First-principles data

formula & case & method & remark & IR intensity per cell from the dynamic dipole normal to the surface [km/mol] \\
\hline
OH-terminated amorphous SiO2 (4.1 OH nm⁻²) & band of the bend of OH bonded to Hf and Si (one mode per cell) at the reacting site after the step O-H* + O-Hf(OMe)3* → (O)2Hf(OMe)2* + MeOH (earlier: Hf(OMe)4 monomer binds at O-H and loses OMe as MeOH), supercell cross-section 1.5 nm² & r²SCAN+rVV10 & not checked against measurements; one small patch, and a learned potential made the glass; the product may have lower forms & 42 \\
(2×1) Si(001) with H termination everywhere else & band of the scissor of SiH2 bonded to C and Cl (one mode per cell) at the reacting site after the step SiH2Cl2(g) → SiH2Cl* + Cl* (at the two atoms of one dimer (bare Si and bare C)), supercell cross-section 2.4 nm² & r²SCAN+rVV10 & not checked against measurements; the product may have lower forms & 3.9 \\
bare Ru(0001) & band of the antisymmetric Ru-C stretch of CH bonded to two C and two Ru (mixed with the antisymmetric Ru-C stretch of CH bonded to two C and Ru; one mode per cell) at the reacting site after the step RuCp2 → C10H9Ru* + H* (RuCp2 dissociates at a C-H bond of a ring), 1.0 nm² cell & r²SCAN+rVV10 & not checked against measurements; the product may have lower forms & 0.7 \\
(0001) surface of β-Si3N4 bearing 6.0 NH2 and 6.0 NH per square nanometer & band of the antisymmetric Si-N stretch of NH bonded to two Si (one mode per cell) at the reacting site after the step N-H* + Si(nPr)(OMe)3 → N-Si(nPr)(OMe)2* + MeOH, supercell cross-section 1.5 nm² & r²SCAN+rVV10 & not checked against measurements; the product may have lower forms & 91 \\